Calculated properties

compound & symmetry & system & functional & result & experiment \\
\hline
hexagonal CuAl & P6/mmm, hexagonal & - & r²SCAN & density 5.051 g/cm^3; average nearest-neighbor distance 2.502 angstrom; lattice parameter along the a axis 4.978 angstrom; c-axis length 4.159 angstrom; avg. 1NN shell distance (Al site) 2.605 angstrom & CuAl (body-centered orthorhombic): density 5.13 g/cm³ \\
tetragonal LaZr$_{2}$Ni & P4/mmm, tetragonal & - & r²SCAN & density 7.189 g/cm^3; average nearest-neighbor distance 2.905 angstrom; lattice parameter along the a axis 3.300 angstrom; c-axis length 8.060 angstrom; average distance from the Zr site to its 5 nearest neighbors 2.818 angstrom & - \\
orthorhombic PtH$_{2}$Br$_{2}$ & Cmmm, orthorhombic & - & rVV10 & density 6.483 g/cm^3; average nearest-neighbor distance 2.017 angstrom; lattice parameter along the a axis 6.894 angstrom; lattice constant b 7.199 angstrom; c-axis length 3.684 angstrom; avg. 1NN shell distance (H site) 1.678 angstrom & - \\
rhombohedral Ga$_{2}$Se$_{2}$Te & R3m, rhombohedral & - & r²SCAN+rVV10 & density 5.989 g/cm^3; average nearest-neighbor distance 2.621 angstrom; lattice parameter along the a axis 3.766 angstrom; c-axis length 28.77 angstrom; average distance from the Ga site to its 6 nearest neighbors 2.686 angstrom & - \\
NaZnAsO4 & I-4 & - & r²SCAN & density 3.631 g/cm^3; average nearest-neighbor distance 1.824 angstrom; lattice parameter along the a axis 5.239 angstrom; c-axis length 7.574 angstrom; average distance from the Zn site to its 4 nearest neighbors 1.960 angstrom & - \\
L12 Pt$_{3}$Al & - & -1.2% (001) biaxial strain & r²SCAN & density 17.48 g/cm^3; average nearest-neighbor distance 2.717 angstrom; shortest Pt–neighbor distance in the first coordination shell 2.717 angstrom; longest center-to-vertex distance in the Pt coordination polyhedron 2.751 angstrom; lattice strain Δd/d$_{0}$ of the (001) planes 1.256 % & unstrained Pt3Al (phase not stated): density 17.453 g/cm³ (X-ray) \\
tetragonal SrCa$_{2}$LaRu & P4/mmm, tetragonal & - & r²SCAN & density 3.737 g/cm^3; average nearest-neighbor distance 3.008 angstrom; lattice parameter along the a axis 5.898 angstrom; c-axis length 5.209 angstrom; average distance from the Ru site to its 6 nearest neighbors 2.834 angstrom & - \\
monoclinic K$_{3}$MgCdBiO$_{6}$ & C2, monoclinic & - & HSE & density 5.349 g/cm^3; average nearest-neighbor distance 2.276 angstrom; lattice parameter along the a axis 5.724 angstrom; lattice constant b 9.922 angstrom; c-axis length 6.400 angstrom; cell angle beta (conventional cell) 107.3 ° & - \\
monoclinic Mg$_{2}$SiGeN$_{4}$ & Pc, monoclinic & - & r²SCAN & density 3.821 g/cm^3; average nearest-neighbor distance 1.839 angstrom; lattice parameter along the a axis 5.079 angstrom; lattice constant b 5.384 angstrom; c-axis length 8.260 angstrom; cell angle beta (conventional cell) 127.8 ° & - \\
tetragonal CdTl$_{2}$Cl$_{2}$ & I4/mmm, tetragonal & - & r²SCAN & density 5.413 g/cm^3; average nearest-neighbor distance 3.226 angstrom; lattice parameter along the a axis 5.212 angstrom; c-axis length 13.38 angstrom; average distance from the Cd site to its 16 nearest neighbors 4.183 angstrom & - \\
tetragonal K$_{2}$CdGeTe$_{4}$ & I$\bar{4}$, tetragonal & - & r²SCAN & density 4.204 g/cm^3; average nearest-neighbor distance 2.881 angstrom; lattice parameter along the a axis 8.175 angstrom; c-axis length 9.145 angstrom; average distance from the Te site to its 2 nearest neighbors 2.712 angstrom & - \\
SnSi4O9 & C2 & - & r²SCAN & density 3.988 g/cm^3; average nearest-neighbor distance 1.675 angstrom; lattice parameter along the a axis 7.079 angstrom; lattice constant b 11.11 angstrom; c-axis length 4.349 angstrom; cell angle beta (conventional cell) 114.1 ° & - \\
triclinic In$_{2}$SnGeAs$_{2}$ & P1, triclinic & - & GGA-PBEsol & density 6.404 g/cm^3; average nearest-neighbor distance 2.606 angstrom; lattice parameter along the a axis 4.559 angstrom; lattice constant b 4.624 angstrom; c-axis length 7.506 angstrom; average distance from the In site to its 4 nearest neighbors 2.838 angstrom & - \\
trigonal Al$_{8}$N$_{5}$P$_{3}$ & P3m1, trigonal & - & r²SCAN & density 2.876 g/cm^3; average nearest-neighbor distance 2.000 angstrom; lattice parameter along the a axis 3.379 angstrom; c-axis length 22.13 angstrom; avg. 1NN shell distance (Al site) 2.058 angstrom & - \\
cubic CsVAs$_{2}$ & Fd$\bar{3}$m, cubic & - & r²SCAN & density 3.837 g/cm^3; average nearest-neighbor distance 2.791 angstrom; lattice parameter along the a axis 10.49 angstrom; average distance from the As site to its 2 nearest neighbors 2.272 angstrom & - \\
tetragonal BeAuVO$_{4}$ & I$\bar{4}$, tetragonal & - & r²SCAN & density 5.884 g/cm^3; average nearest-neighbor distance 1.744 angstrom; lattice parameter along the a axis 4.850 angstrom; c-axis length 7.698 angstrom; average distance from the Au site to its 4 nearest neighbors 2.346 angstrom & - \\
Cu2In2SeSTe2 & C2, no. 5 & - & r²SCAN & density 5.675 g/cm^3; average nearest-neighbor distance 2.453 angstrom; lattice parameter along the a axis 13.31 angstrom; lattice constant b 5.942 angstrom; c-axis length 5.982 angstrom; cell angle beta (conventional cell) 116.6 ° & - \\
tetragonal TiV$_{2}$Si$_{2}$ & P4/mbm, tetragonal & - & r²SCAN & density 5.045 g/cm^3; average nearest-neighbor distance 2.430 angstrom; lattice parameter along the a axis 6.484 angstrom; c-axis length 3.224 angstrom; average distance from the V site to its 6 nearest neighbors 2.507 angstrom & - \\
BaMg3Te4 & Pm-3m & - & r²SCAN & density 4.671 g/cm^3; average nearest-neighbor distance 3.176 angstrom; lattice parameter along the a axis 6.351 angstrom; average distance from the Mg site to its 6 nearest neighbors 3.176 angstrom & - \\
trigonal TaRe$_{2}$MoP$_{4}$ & P3m1, trigonal & - & r²SCAN & density 11.02 g/cm^3; average nearest-neighbor distance 2.440 angstrom; lattice parameter along the a axis 3.275 angstrom; c-axis length 12.54 angstrom; average distance from the Re site to its 6 nearest neighbors 2.430 angstrom & - \\
monoclinic CsGaTe$_{2}$ & C2/c, monoclinic & - & r²SCAN & density 4.518 g/cm^3; average nearest-neighbor distance 2.982 angstrom; lattice parameter along the a axis 8.278 angstrom; lattice constant b 13.31 angstrom; c-axis length 6.727 angstrom; cell angle beta (conventional cell) 114.7 ° & - \\
monoclinic V$_{4}$Ir & C2/m, monoclinic & - & r²SCAN & density 9.885 g/cm^3; average nearest-neighbor distance 2.517 angstrom; lattice parameter along the a axis 12.03 angstrom; lattice constant b 4.153 angstrom; c-axis length 2.685 angstrom; cell angle beta (conventional cell) 97.53 ° & - \\
hexagonal LaZnGe & P6/mmm, hexagonal & - & r²SCAN & density 6.574 g/cm^3; average nearest-neighbor distance 2.808 angstrom; lattice parameter along the a axis 4.490 angstrom; c-axis length 8.014 angstrom; average distance from the Zn site to its 3 nearest neighbors 2.592 angstrom & - \\
hexagonal YAuSi & P$\bar{6}$2m, hexagonal & - & GGA-PBEsol & density 9.150 g/cm^3; average nearest-neighbor distance 2.704 angstrom; lattice parameter along the a axis 6.910 angstrom; c-axis length 4.133 angstrom; average distance from the Au site to its 12 nearest neighbors 2.998 angstrom & - \\
cubic LiTaRuGe & F$\bar{4}$3m, cubic & - & r²SCAN & density 10.67 g/cm^3; average nearest-neighbor distance 2.634 angstrom; lattice parameter along the a axis 6.083 angstrom; average distance from the Ge site to its 8 nearest neighbors 2.634 angstrom & - \\
Ag4Si & I-42m & - & r²SCAN & density 8.450 g/cm^3; average nearest-neighbor distance 2.521 angstrom; lattice parameter along the a axis 5.605 angstrom; c-axis length 5.748 angstrom; average distance from the Ag site to its 2 nearest neighbors 2.529 angstrom & - \\
In3SnPb2Sb3 & R3 & - & r²SCAN & density 7.540 g/cm^3; average nearest-neighbor distance 3.031 angstrom; lattice parameter along the a axis 7.591 angstrom; c-axis length 16.46 angstrom; mean nearest-neighbour (NN) distance of tin for a coordination number of 6 3.107 angstrom; mean nearest-neighbour (NN) distance of lead for a coordination number of 6 3.205 angstrom & - \\
ZnLi3 & Pm-3m & - & r²SCAN & density 2.155 g/cm^3; average nearest-neighbor distance 2.863 angstrom; lattice parameter along the a axis 4.050 angstrom; average distance from the Li site to its 12 nearest neighbors 2.863 angstrom & - \\
AuRh3 & P-6m2 & - & r²SCAN & density 14.23 g/cm^3; average nearest-neighbor distance 2.673 angstrom; lattice parameter along the a axis 2.746 angstrom; c-axis length 9.036 angstrom; average distance from the Au site to its 12 nearest neighbors 2.810 angstrom & - \\
monoclinic SnSiS$_{2}$Te$_{2}$ & P2$_{1}$, monoclinic & - & r²SCAN+D3(BJ) & density 4.049 g/cm^3; average nearest-neighbor distance 2.315 angstrom; lattice parameter along the a axis 6.938 angstrom; lattice constant b 8.004 angstrom; c-axis length 7.427 angstrom; cell angle beta (conventional cell) 112.1 ° & - \\
rhombohedral ordered Sc$_{0.5}$In$_{0.5}$N & R3m, rhombohedral & - & r²SCAN & density 5.195 g/cm^3; average nearest-neighbor distance 2.121 angstrom; lattice parameter along the a axis 3.497 angstrom; c-axis length 34.00 angstrom; average distance from the In site to its 4 nearest neighbors 2.159 angstrom & - \\
Al3InTe4 & I-42m & - & r²SCAN & density 4.922 g/cm^3; average nearest-neighbor distance 2.865 angstrom; lattice parameter along the a axis 8.330 angstrom; c-axis length 6.867 angstrom; mean nearest-neighbour (NN) distance of indium for a coordination number of 4 2.815 angstrom; mean nearest-neighbour (NN) distance of aluminum for a coordination number of 4 3.175 angstrom & - \\